DFT results

Crystal	System	Functional	Remark	log10(rate on TiN(100) / rate on HfO₂) at 150 °C	log10(rate on TiN(100) / rate on HfO₂) at 250 °C	log10(rate on TiN(100) / rate on HfO₂) at 350 °C
clean TiN(100) vs. a-HfO₂ with 6.7 OH/nm²	initial uptake of tetrakis(dimethylamido)hafnium with no inhibitor, P_prec = 10 Pa	transition-state theory on rev-vdW-DF2//r2SCAN+rVV10 (no better than guessing on published processes)	this method missed its lab check on sticking probabilities; first steps on ideal surfaces, not a film's selectivity; one patch of a glass that a learned potential made; this approach missed its lab check on selectivity; uptake on TiN(100) may be too high	0.0	0.0	0.1